DFT results

hybrid DFT (HSE06) gives the (110) surface of BeCd2O3 [Cmc21] (10.0 Å film) an E$_{vac}$ − E$_{VBM}$ of 6.15 eV.
optPBE-vdW gives a 2D sheet of zirconium tin sulfide (ZrSnS$_{4}$) an E$_{vac}$ − E$_{VBM}$ of 6.83 eV.
r2SCAN+rVV10 gives the (101) surface of CdO [I4/mcm] (8.0 Å film) an E$_{vac}$ − E$_{VBM}$ of 5.44 eV.
DFT (r2SCAN) predicts that a (100) slab of tetragonal silver(II) fluoride (AgF$_{2}$) [I4/mcm] (8.3 Å film) has an E$_{vac}$ − E$_{VBM}$ of 7.58 eV.
DFT-LDA predicts that a neutral missing Te atom in a sheet of AlGeTe$_{3}$ (40-atom cell) has an E$_{vac}$ − E$_{VBM}$ of 5.56 eV.
r2SCAN+rVV10 predicts that a neutral Br vacancy (next to 1 Ca and 2 Pb) in a sheet of CaPb2Br6 (27-atom cell) (remark: doubtful) has an E$_{vac}$ − E$_{VBM}$ of 5.14 eV.
hybrid DFT (HSE06) predicts that a (010) slab of orthorhombic N$_{2}$OTaY [Pmc2$_{1}$] (6.1 Å film) has an E$_{vac}$ − E$_{VBM}$ of 5.79 eV.
hybrid DFT (HSE06) gives the (11-20) surface of BaCeN2 [P63/mmc] (3.6 Å film) an E$_{vac}$ − E$_{VBM}$ of 2.22 eV.
DFT (r2SCAN) predicts that the (11-20) surface of Ga4AlP5 [R3m] (5.8 Å film) has an E$_{vac}$ − E$_{VBM}$ of 5.72 eV.
hybrid DFT (HSE06) predicts that a (11-20) slab of rhombohedral ordered Hg$_{0.2}$Zn$_{0.8}$S$_{0.4}$Te$_{0.6}$ [R3m] (6.2 Å film) has an E$_{vac}$ − E$_{VBM}$ of 5.88 eV.
hybrid DFT (HSE06) gives a (100) slab of tetragonal Cl$_{2}$Fr$_{4}$O [I4/mmm] (11.6 Å film) an E$_{vac}$ − E$_{VBM}$ of 2.75 eV.
HISS+SOC predicts that a (010) slab of orthorhombic cadmium telluride (CdTe) [Pbca] (4.6 Å film) has an E$_{vac}$ − E$_{VBM}$ of 6.18 eV. Experimentally, CdTe (F-43m) has an ionisation energy of 5.8 eV.